Simulation summary

[r2SCAN meta-GGA] BaY2O4 (P2/m): bulk modulus = 94 GPa
[r2SCAN meta-GGA] LaIr3 (R-3m): bulk modulus = 197 GPa